DFT results

PbIn$_2$S$_4$ (Pnma, no. 62) | r²SCAN+rVV10 | lattice contribution to the thermal conductivity at 300 K, maximized over direction (Boltzmann equation, r2SCAN functional): 1.07 W m-1 K-1
Y2Pt2O7 (Fd-3m), (111) surface | r2SCAN meta-GGA (remark: may be polar) | surface energy γ: 1.72 J/m^2